Computed values

Crystal  Space group  System  Theory  Remark  Result
lutetium barium copper oxide (LuBa2Cu3O6)  P4/mmm  -  LDA  -  density of states within about 0.4 eV of the Fermi energy 0.387 states/eV per atom
Hf2ZrCN2  C2  ordered Imm2 structure  r2SCAN  -  density of states within about 0.4 eV of the Fermi energy 0.248 states/eV per atom
Ti2GeSi3  P2/c  (001) biaxial strain, ε = -2%  PBEsol  -  density of states within about 0.4 eV of the Fermi energy 0.360 states/eV per atom; E_strain 13.11 meV per atom; mean in-plane stress (negative in compression) -7.598 GPa
ZrTa8AlC6  P-6m2  -  PBEsol  -  density of states within about 0.4 eV of the Fermi energy 0.387 states/eV per atom
Cu-Al-Ga compound Cu7Al2Ga2  P-6m2  ε_[1-100] = +2%, uniaxial  PBE  -  density of states within about 0.4 eV of the Fermi energy 0.227 states/eV per atom; E_strain 2.561 meV per atom; applied uniaxial stress (σ > 0 for tension) 2.774 GPa
Ti2Ni  Fd-3m  at 1.5 GPa  AM05  doubtful: the average over energy may be far from the value at the Fermi level itself, and can even change the other way  density of states within about 0.4 eV of the Fermi energy 1.471 states/eV per atom
Pb5Ge2Si5  Pmm2  -  PBE  -  density of states within about 0.4 eV of the Fermi energy 0.178 states/eV per atom
nickel monoxide  -  isolated sheet  PBE  -  density of states within about 0.4 eV of the Fermi energy 0.854 states/eV per atom; spin polarization near the Fermi level -46.34 %; max. atomic spin moment ms 0.920 μ_B